reaction Ru(Me-amd)2(CO)2* → Ru(Me-amd)2(CO)* + CO* on Ru(0001) precovered with 1.9 Me-amd per nm², 1.59 nm² cell, Me-amd: N,N'-dimethylacetamidinate
functional: RPBE//rev-vdW-DF2
remark: no saddle, as the path falls straight to the products; the reactant is unbound in this method, so this means little
ΔE$_{max}$ of the proposed path vs. adsorbed reactant: 0.34 eV

near-interfacial C_i defect in the Al$_2$O$_3$-on-4H-SiC(0001) structure, 2.8 Å into the amorphous Al2O3 from interface 1, the Si face, (0001), of 4H-SiC against Al2O3, bonded to 1 Al + 2 O at charge +2, bonded to 2 Al + 1 H + 1 O at charge -2
functional: hybrid DFT (HSE06)
remark: one site in one model; its rebonding leaves an atom further out short of a bond; the defect moves or rebonds away from this site; its depth differs with its charge; this method missed its lab check
E(+2/0) − E$_V$ in terms of the 4H-SiC valence band edge: 1.03 eV
ε(+2/0) relative to the conduction band minimum of 4H-SiC, measured downward: 2.11 eV
thermodynamic transition level ε(+2/0) relative to the valence band maximum of amorphous Al$_2$O$_3$: 2.90 eV
energy from the +2/0 transition level up to the amorphous Al$_2$O$_3$ CBM: 2.54 eV

amorphous HfO$_2$ film on amorphous Al$_2$O$_3$, Hf atom (bonded to 1 H at 1.98 Å and 6 O at 2.03 to 2.30 Å; bonded to the added H; 5.7 Å into the amorphous HfO2 from the other interface) at interstitial H (charge -1; 4.2 Å into the amorphous HfO2 from the interface) in a stack
functional: PBEsol ΔSCF on HSE06 geometries
remark: atoms' shifts narrowly missed their lab check; one small model of the interface; includes a wider rearrangement of the stack; the frozen core made Hf's shifts 21% too large in test molecules
Hf 4f binding energy shift with respect to the same atom without the defect: -0.23 eV
Hf 4f initial-state shift referenced to the same atom without the defect: -0.13 eV
contribution of final-state screening to the hafnium 4f XPS shift compared with the same atom without the defect: -0.10 eV

non-passivated (11$\bar{2}$0) surface of 4H-SiC, surface C atom (bonded to C and 3 Si; 0.1 Å above the adsorbate-free surface's top heavy atom) beside adsorbed atomic O, coverage 0.93 × 10¹⁴ cm⁻²
functional: HSE06 ΔSCF on r2SCAN+rVV10 geometries
remark: a bond of the surface opens
C 1s BE (vs. E$_{vac}$ of the adsorbate-free surface, one-point calibration to experiment): 289.64 eV
E$_B$(C 1s) − E$_B$(substrate C 1s): 1.74 eV